Calculated properties

Ti5Si (Cmmm), manganese substituting for titanium (site 1 of 3), 1 of 30 replaced; HSE06 hybrid DFT; substitution energy E_sub 2.31 eV
Mg6PtIn2 (P31m); r²SCAN+SOC; DOS near EF (about ±0.4 eV) 0.339 states/eV per atom